compound; space group; functional; result
orthorhombic GaZnCsF6; Imma, orthorhombic; r2SCAN; "electrons per atom (filled shells, Cs 5p) 6.0; band centre from the valence band top (filled shells, Cs 5p) -5.80 eV; electrons per atom (filled shells, Zn 3d) 10; band centre from the valence band top (filled shells, Zn 3d) -2.96 eV; electrons per atom (filled shells, Ga 4s) 0.4; band centre from the valence band top (filled shells, Ga 4s) -6.72 eV"
monoclinic LaSrI5; P21/m, monoclinic; r²SCAN+rVV10; "electrons per atom (filled shells, La 5d) 1.8; electrons per atom (filled shells, La 4f) 0.2; band centre from the valence band top (filled shells, La 4f) -1.24 eV; electrons per atom (filled shells, I 5p) 5.5; band centre from the valence band top (filled shells, I 5p) -1.43 eV"
monoclinic VLa2N3; C2/c, monoclinic; r2SCAN; "electrons per atom (filled shells, La 5d) 1.5; band centre from the Fermi level (filled shells, La 5d) -3.28 eV; electrons per atom (filled shells, La 4f) 0.2; band centre from the Fermi level (filled shells, La 4f) -2.77 eV; electrons per atom (filled shells, V 3d) 3.3; band centre from the Fermi level (filled shells, V 3d) -3.55 eV"
rhombohedral PaSc3Rb3Te8; R-3m, rhombohedral; r²SCAN+rVV10; "electrons per atom (filled shells, Te 5s) 1.8; band centre from the valence band top (filled shells, Te 5s) -10.96 eV; electrons per atom (filled shells, Te 5p) 4.7; band centre from the valence band top (filled shells, Te 5p) -2.58 eV"